Simulation summary

## tantalum (Ta) in Im$\bar{3}$m, no. 229, one helium atom captured by a single vacancy, nearest neighbors of He: 14 Ta
r2SCAN meta-GGA results
shortest helium-tantalum distance: 2.82 Å
He offset from the closest perfect-lattice Ta position (a vacancy): 0.00 Å